## RuPtIr2Co2 (Pm), 1 + 1 superlattice
r2SCAN meta-GGA results
density of electronic states g(E) within roughly 0.4 eV on either side of the Fermi level: 1.050 states/eV per atom
spin polarisation near the Fermi level: -14.34 %
maximum atom-resolved spin moment: 1.935 Bohr magnetons

## Zr2SSe3 (P-3m1)
DFT (PBE) results
remark: doubtful
density of electronic states g(E) within roughly 0.4 eV on either side of the Fermi level: 0.259 states/eV per atom

## ordered NbMo₀.₅W₀.₅SSe₃ (Pmm2, no. 25), 1 + 1 superlattice
DFT-LDA results
density of electronic states g(E) within roughly 0.4 eV on either side of the Fermi level: 0.453 states/eV per atom

## LuSc (P6̄m2, no. 187)
DFT (PBEsol) results
density of electronic states g(E) within roughly 0.4 eV on either side of the Fermi level: 1.610 states/eV per atom

## ZrMoGe₂Si₂ (Amm2, no. 38)
r2SCAN+SOC results
density of electronic states g(E) within roughly 0.4 eV on either side of the Fermi level: 0.370 states/eV per atom

## HfZrCN (C2/m, no. 12), 1 + 1 superlattice
r2SCAN+rVV10 results
density of electronic states g(E) within roughly 0.4 eV on either side of the Fermi level: 0.221 states/eV per atom

## Ag₂InSn (P2/m, no. 10), 1 + 1 superlattice
DFT (PBEsol) results
density of electronic states g(E) within roughly 0.4 eV on either side of the Fermi level: 0.338 states/eV per atom

## VSnSe₂S₂ (P3m1, no. 156), 2 + 2 superlattice
DFT-LDA results
density of electronic states g(E) within roughly 0.4 eV on either side of the Fermi level: 0.526 states/eV per atom
spin polarisation near the Fermi level: 51.97 %
maximum atom-resolved spin moment: 1.027 Bohr magnetons